interstitial H near the SiO2/Si(001) interface, 7.1 Å into the Si from interface 1, bonded to 2 Si at charge +1, bonded to 1 Si at charge -1 by HSE06 (remark: one site in one model; a metastable level; its depth differs with its charge; this method missed its lab check; includes rebonding) -> vertical level above valence band of Si (charge -1 to 0) 0.34 eV, relaxation energy after the vertical transition (charge -1 to 0) 0.33 eV, mass-weighted displacement ΔQ between the charge states (0/-1) 5.1 amu^½ Å
undercoordinated Si atom (two bonds to Si, one to O, one dangling) near the boundary between the Si(001) substrate and its HfO2-on-nitrided-SiO2 dielectric, 0.4 Å inside the Si from interface 4, where its bottom (001) surface meets SiO2 by HSE06 (remark: one site in one model; this method failed its lab check) -> vertical level above valence band of Si (charge -1 to 0) 0.52 eV, relaxation energy after the vertical transition (charge -1 to 0) 0.57 eV, mass-weighted displacement ΔQ between the charge states (0/-1) 3.2 amu^½ Å